Computed values

Within HSE06 ΔSCF on r2SCAN geometries, a silicon substitutional on gallium in monoclinic InGaZnO$_{4}$ (No. 10) (Ga and Zn ordered in rows, charge +1, atom: O with 1 Si at 1.64 Å and 2 Zn at 2.04 Å, 1.6 Å from the defect) (remark: such values missed their lab check) is found to have an O 1s core-level shift relative to the same site in the perfect crystal of 0.91 eV and an O 1s core-level shift with respect to the site-averaged pristine bulk value of 0.97 eV.
An ordered monolayer of the amine C4H11N (R-NH2 → RNH2*, R = butyl) on clean cobalt (0001) surface (5.44 × 10¹⁴ molecules/cm², 2 per cell) was studied in r2SCAN+rVV10 on rev-vdW-DF2 geometries (remark: not checked against measurements), where its reaction energy per molecule relative to the uncoated surface and gas-phase molecules (negative = favorable) equals -1.00 eV and its work function of the surface without the monolayer equals 5.11 eV.